Calculated properties

compound & space group & system & functional & result \\
\hline
Sn$_{3}$AgK & #107 & (102) surface & r2SCAN+rVV10 & surface energy per unit area 0.59 J/m^2 \\
Ba2Y(BO3)2Cl & P21/m & - & DD-r2SCANH with spin-orbit coupling & E$_{g}$^dir − E$_{g}$ (DD-r2SCANH) 0.10 eV \\
kesterite SnBeCu$_{2}$Se$_{4}$ & - & - & DFT-r2SCAN & bulk modulus 68 GPa \\
TaBa$_{2}$N$_{3}$ & #15 & point defect V$_{\mathrm{N}}$ (q = 0) & DFT-r2SCAN & change in net spin moment caused by a single vacancy 1 μB \\
ZrSc$_{3}$O & #8 & (20$\bar{1}$) surface & DFT-r2SCAN & surface energy per unit area 1.46 J/m^2 \\
K$_{6}$ZnS$_{4}$ & P6$_{3}$mc & - & DFT-r2SCAN & r2SCAN high-frequency relative permittivity 3.38 \\
BeNa$_{2}$B$_{2}$O$_{5}$ & #15 & - & r2SCAN+rVV10 & m$_{e}$* 0.56 m_e \\
Ag$_{6}$SiO$_{8}$S & #141 & (101) surface & DFT-r2SCAN & ionisation energy 5.86 eV \\
Sn$_{2}$Ge$_{2}$O$_{7}$ & #5 & - & DFT-r2SCAN & net magnetization 0.00 Bohr magnetons per atom \\
Li3CrV2O6 & C2/m & - & r2SCAN+U+rVV10 & net magnetization 0.00 Bohr magnetons per atom \\
Cr$_{3}$B$_{2}$ & #127 & (201) surface & the study of adsorption in HSE06 (starting from r2SCAN's structures) & energy of oxygen adsorption with the Heyd–Scuseria–Ernzerhof (HSE06) functional -1.68 eV; energy of nitrogen adsorption with the Heyd–Scuseria–Ernzerhof (HSE06) functional -1.43 eV; E$_{ads}$(N) − E$_{ads}$(O) (HSE06) 0.245 eV \\
Ni$_{7}$Sr$_{3}$N$_{4}$ & #71 & - & DFT-r2SCAN & theoretical band gap E$_{g}$ 0.00 eV \\
Nb$_{15}$OsIn$_{16}$O$_{48}$ & #146 & - & r2SCAN+rVV10 & volume 15.7 Å^3/atom \\
Ba2MgAl7 & P-4m2 & (100) surface & r2SCAN+rVV10 & surface energy per unit area 0.98 J/m^2 \\
Ga$_{2}$SiS & #122 & - & derived from HSE06, and from the study of doping limits (r2SCAN, against HSE06's band edges) & energy span from the hole-doping limit to the electron-doping limit 1.09 eV \\
CrV$_{8}$ & #139 & - & DFT-r2SCAN & ΔE$_{f}$ 0.01 eV per atom \\